Simulation summary

reaction MoH2Cp2* → MoH2(cyclo[CCHCHCHCH])(Cp)* + H* on Mo(110) precovered with 11.4 NH per nm², simulation cell of 1.75 nm² in the surface plane by RPBE//rev-vdW-DF2 (remark: it may split as it lands; the layer rearranges into a higher form than its reference, and a lower one may exist; the barrier may be too low, as DFT didn't follow the whole path; the reactant is unbound in this method, so this means little) → intrinsic activation energy of the surface step, from the adsorbed reactant 2.88 eV
elementary step Al(CH3O)I* + * → AlI* + CH3O* on Al-terminated Al3Ta(110) by optB88-vdW//rev-vdW-DF2 (remark: the same calculation in rev-vdW-DF2 missed its lab check; the saddle has no imaginary mode on a rigid slab) → intrinsic activation energy of the surface step, from the adsorbed reactant 0.72 eV
the reaction CCCHO* → CCCO* + H* on Ru(10-15) by r²SCAN+rVV10//rev-vdW-DF2 (remark: the same calculation in rev-vdW-DF2 missed its lab check) → intrinsic activation energy of the surface step, from the adsorbed reactant 0.62 eV
MoBr(a) → Mo(a) + Br(a) step on a tetragonal MoSi2(112) slab with Si termination and a pre-existing O adlayer of 12.1 atoms per nm², simulation cell of 1.24 nm² in the surface plane by r²SCAN+rVV10//rev-vdW-DF2 (remark: the same calculation in rev-vdW-DF2 missed its lab check on clean surfaces' barriers; the surface itself rearranges; the layer rearranges into a higher form than its reference, and a lower one may exist; the layer has a lower arrangement that the search missed; may include a further rebuilding of the surface) → intrinsic activation energy of the surface step, from the adsorbed reactant 0.29 eV
reaction cyclo[CCHCHCHCHCH]* → CHCHCHCHCHC* on Ru/Si-terminated CsCl-type RuSi(110) by r²SCAN+rVV10//rev-vdW-DF2 (remark: the same calculation in rev-vdW-DF2 missed its lab check) → intrinsic activation energy of the surface step, from the adsorbed reactant 1.63 eV
splitting of chemisorbed C2H2 into adsorbed CHC and a hydrogen adatom on Al-terminated θ-CuAl2(001) by r²SCAN+rVV10//rev-vdW-DF2 (remark: the same calculation in rev-vdW-DF2 missed its lab check) → intrinsic activation energy of the surface step, from the adsorbed reactant 1.73 eV, E_TS − E(gas-phase reactant) -0.74 eV
CH3CH(CH2)NC(CH3)NCH(CH3)CH3* → CH3CH(CH)NC(CH3)NCH(CH3)CH3* + H* on Al/Co-terminated CoAl(110) by r²SCAN+rVV10//rev-vdW-DF2 (remark: the same calculation in rev-vdW-DF2 missed its lab check; the program warned about an electronic state; the slab's lower magnetic state isn't used) → intrinsic activation energy of the surface step, from the adsorbed reactant 0.39 eV
splitting of Ti(NH3)I2* into TiI2* + NH3* on the mixed nitrogen/titanium-terminated TiN(100) surface by optB88-vdW//rev-vdW-DF2 (remark: the same calculation in rev-vdW-DF2 missed its lab check) → intrinsic activation energy of the surface step, from the adsorbed reactant 0.17 eV
AlH2Cl(ads) → AlHCl(ads) + H(ads) on Al-terminated γ-TiAl(110) by rev-vdW-DF2 (remark: this method missed its lab check; a bond is so stretched that an adsorbate may be little more than its pieces) → intrinsic activation energy of the surface step, from the adsorbed reactant 0.15 eV
elementary step HCHO* + * → HCO* + H* on Rh(211) by optB88-vdW//rev-vdW-DF2 (remark: the same calculation in rev-vdW-DF2 missed its lab check) → intrinsic activation energy of the surface step, from the adsorbed reactant 0.24 eV, E_TS − E(gas-phase reactant) -1.18 eV
the reaction Al(CH3)I2* → AlI2* + CH3* on Al-terminated Al3Ti(110) by rev-vdW-DF2 (remark: this method missed its lab check) → intrinsic activation energy of the surface step, from the adsorbed reactant 0.29 eV, E_TS − E(gas-phase reactant) -1.72 eV
splitting of AlH(CH2CHCH2)* into AlH* + CH2CHCH2* on the mixed aluminum/rhodium-terminated RhAl(110) surface by r²SCAN+rVV10//rev-vdW-DF2 (remark: the same calculation in rev-vdW-DF2 missed its lab check) → intrinsic activation energy of the surface step, from the adsorbed reactant 0.94 eV
reaction cyclo[CH2CH2CH2CH2CH]* → cyclo[CH2CH2CH2CHCH]* + H* on Ni/Si-terminated NiSi(010) (axes b < a < c) by r²SCAN+rVV10//rev-vdW-DF2 (remark: the same calculation in rev-vdW-DF2 missed its lab check) → intrinsic activation energy of the surface step, from the adsorbed reactant 1.07 eV
cleavage of the Al–CH3CH(CH2)CH3 bond in adsorbed Al(CH3CH(CH2)CH3)(CH2CHCH2), yielding Al(CH2CHCH2)* + CH3CH(CH2)CH3*, on Al/Ir-terminated IrAl(110) by optB88-vdW//rev-vdW-DF2 (remark: the same calculation in rev-vdW-DF2 missed its lab check) → intrinsic activation energy of the surface step, from the adsorbed reactant 0.93 eV
Mo(NH2)F3* decomposition to Mo(NH2)F2* + F* over Mo/N-terminated β-Mo2N(001) by optB88-vdW//rev-vdW-DF2 (remark: the same calculation in rev-vdW-DF2 missed its lab check; an earlier saddle may be higher) → intrinsic activation energy of the surface step, from the adsorbed reactant 0.90 eV
reaction Ta((CH3)3CN)(N(CH3)2)* → Ta((CH3)3CN)* + N(CH3)2* on Si-terminated TaSi2(10-12) by optB88-vdW//rev-vdW-DF2 (remark: the same calculation in rev-vdW-DF2 missed its lab check; the barrier may be too low, as DFT didn't follow the whole path) → intrinsic activation energy of the surface step, from the adsorbed reactant 1.22 eV